Computed values

We ran HSE06 on C$_{15}$H$_{7}$NO$_{3}$S in P$\bar{1}$, #2 and found that its calculated least direct gap is 2.51 eV and its calculated band gap with spin-orbit coupling is 2.46 eV.

We ran r²SCAN on Ba2ZnSi2O7 in C2/c and found that its r2SCAN gap without the coupling is 4.77 eV.

When Cu$_{3}$K$_{2}$CsP$_{2}$ in R$\bar{3}$m, #166 is calculated with r2SCAN+rVV10, the field gradient Vzz (Cs) is -6.76 ×10²¹ V/m², the field gradient's asymmetry (Cs) is 0.00, the quadrupole coupling size (Cs) is 0.561 MHz, the highest NQR line (Cs) is 0.120 MHz, the field gradient Vzz (K) is 0.95 ×10²¹ V/m² and the field gradient's asymmetry (K) is 0.00.

When Zn$_{6}$PdRhBa$_{2}$ in Fm$\bar{3}$m, #225 is calculated with r²SCAN, the electrons per atom (filled shells, Ba 5p) is 6.0, the band centre from the Fermi level (filled shells, Ba 5p) is -14.25 eV, the electrons per atom (filled shells, Rh 4d) is 8.9, the band centre from the Fermi level (filled shells, Rh 4d) is -2.57 eV, the electrons per atom (filled shells, Pd 4d) is 9.6 and the band centre from the Fermi level (filled shells, Pd 4d) is -3.51 eV.

We ran r²SCAN on Ir$_{2}$Y$_{3}$ in R$\bar{3}$c, #167 and found that its colour CIELAB (L*) is 75, its colour CIELAB (a*) is 1, its colour CIELAB (b*) is -1 and its colour CIELAB (C*) is 2.

When C$_{4}$H$_{20}$MnN$_{4}$O$_{18}$V$_{6}$ in P$\bar{1}$, #2 is calculated with r2SCAN+U+rVV10, the mean Bader charge (N) is -1.16 e, the mean Bader charge (H) is 0.34 e, the mean Bader charge (Mn) is 1.68 e, the mean Bader charge (V) is 2.27 e, the mean Bader charge (C) is 0.30 e and the mean Bader charge (O) is -1.03 e.

We ran r²SCAN on Ti$_{3}$SbN in Cmcm, #63 and found that its interband ε2 (3 eV) is 12 and its interband ε2 (5 eV) is 11.

We ran r²SCAN on VMn$_{3}$Ag$_{3}$Se$_{8}$ in R$\bar{3}$m, #166 and found that its net magnetic moment is 0.87 μB per atom.

We ran r²SCAN on PtRh$_{5}$Ta$_{6}$ in Immm, #71 and found that its unscreened plasma energy of free electrons is 6.61 eV, its least unscreened plasma energy over polarisations is 6.43 eV, its lowest plasmon is 13.94 eV, its sunlight absorbed by an opaque piece is 36 %, its daylight through a 10 nm film is 14 % and its width of hyperbolic range is 0.00 eV.

When Ir$_{8}$CoCr$_{2}$ in C2/m, #12 is calculated with r²SCAN, the electrons per atom (filled shells, Cr 3d) is 5.0, the band centre from the Fermi level (filled shells, Cr 3d) is -2.39 eV, the electrons per atom (filled shells, Co 3d) is 7.6, the band centre from the Fermi level (filled shells, Co 3d) is -2.95 eV, the electrons per atom (filled shells, Ir 5d) is 7.9 and the band centre from the Fermi level (filled shells, Ir 5d) is -3.76 eV.

We ran r²SCAN on Ga$_{2}$HgO$_{4}$ in Fd$\bar{3}$m, #227 and found that its field gradient's asymmetry (O) is 0.00, its quadrupole coupling size (O) is 0.409 MHz and its highest NQR line (O) is 0.123 MHz.

When Ag2MoTe4O12 in C2/c is calculated with r²SCAN, the bulk over shear modulus is 2.68, the longitudinal sound speed is 3.19 km/s, the transverse sound speed is 1.59 km/s, the mean sound speed is 1.79 km/s, the Debye temperature is 216 K and the minimum lattice thermal conductivity is 0.59 W/(m K).

When Zn$_{2}$Pd$_{2}$Ca in I4/mmm, #139 is calculated with r²SCAN, the reflectance (450 nm) is 53 %, the reflectance (550 nm) is 65 %, the reflectance (633 nm) is 74 % and the reflectance (650 nm) is 75 %.

We ran r²SCAN on Zn$_{4}$Ag$_{2}$Mn in Cmmm, #65 and found that its states at the Fermi level is 0.34 per eV per atom.

When Ga$_{2}$Y$_{5}$Sb in I4/mcm, #140 is calculated with r²SCAN, the wavelength (dip in reflectance) is 440 nm and the reflectance (dip in reflectance) is 34 %.

When V$_{2}$CrO$_{6}$ in P4$_{2}$/mnm, #136 is calculated with r2SCAN+U, the volume is 9.8 Å³ per atom.